V4Mo2MnFe (space group Pmm2) / r²SCAN / average distance from Fe to its 14 nearest neighbors 2.701 angstrom